Calculated properties

DD-RSH-CAM predicts that the v_Se[0] defect in ordered PbSe₀.₂₅Te₀.₇₅ (space group #6) (calculated in a cell of 32 atoms) has a calculated largest spacing between adjacent energy levels near the Fermi level of 0.553 eV and a calculated energy gap between occupied and unoccupied states of 0.553 eV. TASK gives In₂SiS₃ (space group #2) a calculated largest spacing between adjacent energy levels near the Fermi level of 2.539 eV and a calculated energy gap between occupied and unoccupied states of 2.539 eV.